| Crystal | Symmetry | Case | Theory | Remark | Result |
|---|---|---|---|---|---|
| trinickel silicide | Pm-3n, cubic | - | r2SCAN | - | volume 11 Å³/atom |
| Ba3Lu2O7 | I4/mmm, tetragonal | - | r2SCAN | - | bulk modulus 102 GPa |
| Cu7Mn11O24 | P1, triclinic | - | r2SCAN+U | - | energy of formation -1.6 eV/atom |
| ordered Ga0.2Al0.8Sb | Imm2, orthorhombic | - | r2SCAN | - | lattice thermal conductivity in its best direction at 300 K by the Boltzmann equation in r2SCAN 42.77 W/(m K) |
| teepleite (Na2[B(OH)4]Cl) | - | - | r2SCAN | - | shear modulus 23 GPa; Young's modulus 56 GPa |
| La5Ni4Cu2In11 | Cmmm, orthorhombic | - | r2SCAN | - | volume 22 Å³/atom |
| MgP4O6Cl10 | P-1, triclinic | - | r2SCAN+rVV10 | - | bulk modulus 10 GPa |
| LaNi5Ge2 | Immm, orthorhombic | (011) facet, treated as non-magnetic | r2SCAN | - | surface energy 1.5 J/m2 |
| K2CeCu2S4 | C2/m, monoclinic | - | a photodiode's simulation (drift-diffusion, with HSE06's gap and carriers and r2SCAN's spectrum) | for evenly absorbed light, since the calculation absorbs none | saturation current density 4.2 A/cm² |
| Ni5Ir | C2/m, monoclinic | - | PBEsol | - | mean spin polarisation of a current that phonons alone scatter 52 %; largest spin polarisation along any direction of a current that phonons alone scatter 58 %; size of the mean spin polarisation of a current that phonons alone scatter 52 %; phonon-limited resistivity at 300 K along the best direction 11.54 μΩ cm |
| Hf2NbIn | Fm-3m, cubic | - | r2SCAN | - | energy of formation -0.1 eV/atom |
| HfTi2N | Cmmm | - | r2SCAN | - | phonon-limited resistivity at 300 K 21 μΩ cm |
| Sc4AsS4 | I4/m, tetragonal | (001) facet | r2SCAN | - | work function 3.8 eV |
| Cu7Ge3 | C2/m | - | r2SCAN | - | width of the hyperbolic range of photon energy 0.00 eV; chroma C* 6; lightness L* 86; redness a* 0.00; yellowness b* 6; least plasma energy over polarisations 6.61 eV |
| NaSc2S3 | P-3m1, trigonal | (10-13) facet | r2SCAN | - | surface energy 0.6 J/m2 |
| Y4SnN3 | P63/mmc, hexagonal | (10-12) facet | r2SCAN | - | surface energy 1.4 J/m2 |